Computed values

bare SnO2 rutile (110) surface, surface Sn atom (bonded to 5 O, and to Cl of the adsorbate; 1.5 Å below the adsorbate-free surface's top heavy atom; one of 2 alike) beside the adsorbed product of the step HfCl4 → HfCl3* + Cl*, coverage = 0.78/nm2 by r2SCAN+rVV10 (remark: the product may have lower forms) => minimum bond distance r_min(Sn–O) 2.03 angstrom, longest Sn–O bond length 2.12 angstrom, interatomic distance of the Sn-Cl bond (substrate to adsorbate) 2.56 angstrom